| crystal | system | functional | remark | result |
|---|---|---|---|---|
| one Nb atom on free-standing monolayer 1H-TaS2 with two S vacancies, one in each face and as close as they can be | where it lands | rev-vdW-DF2 | the same calculation in r2SCAN+rVV10 missed its lab check | distance from the sheet's mid-plane 1.65 Å |
| free-standing pristine h-BN monolayer with one Mg adatom | at the first-order saddle point of the penetration path | r2SCAN+rVV10 | - | distance from the sheet's mid-plane 0.16 Å; Bader charge of Mg 1.69 e; Hirshfeld spin population of Mg, N↑ − N↓ 0.00 μB; M_tot 0 μB; nearest-neighbor Mg–N distance 1.83 Å; deformation energy, E_def, of the 2D sheet 12.35 eV |
| one bismuth atom on an unsupported, defect-free monolayer of 1T-PtSe2 | at the first-order saddle point of the penetration path | r2SCAN+rVV10 | - | distance from the sheet's mid-plane 0.73 Å; Bader charge of Bi 1.06 e; Hirshfeld spin population of Bi, N↑ − N↓ 0.04 μB; M_tot 1 μB; nearest-neighbor Bi–Se distance 2.61 Å; nearest-neighbor Bi–Pt distance 2.66 Å |
| single Zn atom on freestanding pristine monolayer GaSe | relaxed adsorption geometry | r2SCAN+rVV10 | this method missed its lab check | distance from the sheet's mid-plane 5.32 Å |
| single Y atom on freestanding monolayer 1H-MoSe2 with a V_Mo defect | relaxed adsorption geometry | r2SCAN+rVV10 | this method missed its lab check | distance from the sheet's mid-plane 2.97 Å |
| one Zn atom on defect-free freestanding single-layer 1H-WS2 | at the first-order saddle point of the penetration path | r2SCAN+rVV10 | - | distance from the sheet's mid-plane 0.43 Å; Bader charge of Zn 0.57 e; Hirshfeld spin population of Zn, N↑ − N↓ 0.00 μB; M_tot 0 μB; nearest-neighbor Zn–S distance 2.17 Å; nearest-neighbor Zn–W distance 2.42 Å |
| Cu adatom on free-standing graphene with a divacancy having 4 edge C atoms substituted by N | relaxed adsorption geometry | r2SCAN+rVV10 | this method missed its lab check | distance from the sheet's mid-plane 0.00 Å |
| one Ir atom on free-standing monolayer 1H-MoS2 with a 21.8° tilt boundary of pentagons and heptagons, with Mo-Mo bonds | where it lands | r2SCAN+rVV10 | this method missed its lab check | distance from the sheet's mid-plane 1.26 Å |